Calculated properties

formula & space group & system & functional & remark & total spin moment m$_s$ of the cell [Bohr magnetons] & maximum site-projected spin moment [Bohr magnetons] \\
\hline
α-B & R$\bar{3}$m, No. 166 & Be$_\text{B}$ defect (6-fold site), 2.08% Be substitution & r2SCAN & - & 1 & 0.252 \\
Gd$_6$BiO$_{12}$ & R$\bar{3}$, No. 148 & neutral Cu$_\text{i}$ defect, simulation box of 38 atoms & HSE06 & doubtful & 83 & 6.843 \\
InGa2AlO6 & R-3 & neutral Al vacancy, 40-atom cell & r2SCAN & - & 3 & 0.315 \\
CdZnIn$_4$O$_8$ & C2/m, No. 12 & neutral V$_\text{In}$ defect (6-fold site), simulation box of 28 atoms & PBEsol & - & 2.996 & 0.352 \\
Mo$_2$VReTe$_8$ & Imm2, No. 44 & neutral Vac$_\text{Te}$ defect (site 2 of 4), simulation box of 24 atoms & SCAN+rVV10 & doubtful: the moment doesn't fit the electron count, so bands are partly filled on this k-mesh & 1.373 & 1.032 \\
W$_2$O$_3$I$_4$ & P$\bar{1}$, No. 2 & Se$_\text{I}$ defect (site 3 of 3), 1/16 substitution & r²SCAN+rVV10 & doubtful: the moment doesn't fit the electron count, so bands are partly filled on this k-mesh & 0.889 & 0.181 \\
LiVSe$_2$ & R3m, No. 160 & Mg$_\text{V}$ defect, 1/7 substitution & MS-B86bl & - & 11 & 1.906 \\
ordered Mg$_{0.75}$Cd$_{0.25}$Te & P$\bar{4}$m2, No. 115 & Bi$_\text{Te}$ defect (next to 2 Cd and 2 Mg), 1/16 substitution & r²SCAN+rVV10 & doubtful & 0.333 & 0.110 \\